the reaction CH3N(CH)CH3* → CH3N(CH)CH2* + H* on Ni-terminated δ-Ni2Si(100) (axes b < a < c) was studied in harmonic transition-state theory on rev-vdW-DF2 (remark: this method missed its lab check on barriers), where its log10(kf/s⁻¹) at 200 °C equals 6.3, its log10(kf/s⁻¹) at 300 °C equals 7.3, its log10(kf/s⁻¹) at 400 °C equals 8.0 and its log10 of the backward rate constant in site⁻¹ s⁻¹ at 300 °C and unit coverages equals 8.3. Within r2SCAN+rVV10//rev-vdW-DF2, the reaction Al(acac)I2* → AlI2* + acac* on Al-terminated θ-CuAl2(001) (acac: acetylacetonate) (remark: the same calculation in rev-vdW-DF2 missed its lab check; an adsorbate has partly split; DFT didn't follow the whole path) is found to have an activation energy from the adsorbed reactant of 0.93 eV. Within r2SCAN, an O atom (bonded to 1 Ga and 3 Zn; 3.09 Å from the defect) at an O vacancy (charge 0; the missing O was bonded to 1 Ga and 3 Zn; nearest metals Zn at 1.5 Å, Ga at 1.7 Å, Zn at 1.8 Å, Zn at 2.5 Å and Ga at 3.3 Å) in amorphous Ga-Zn-O with Ga:Zn = 1:1 (remark: such values missed their lab check; a learned potential made the glass) is found to have a ¹⁷O quadrupole coupling constant (C_Q) of -2.43 MHz and an asymmetry parameter of the nuclear quadrupole interaction of 0.82. Within PBE0-D3(BJ)//ωB97X-D3(BJ), the gas-phase reaction Mo(MeCp)(CO)(NO) + SiH3OH → MoH(OSiH3)(MeCp)(CO)(NO) (second reactant: a molecular model of a lone silanol, in its smallest model; surface modeled: silica) (remark: not checked against measurements) is found to have an enthalpy of reaction at 298 K of -104.5 kJ/mol.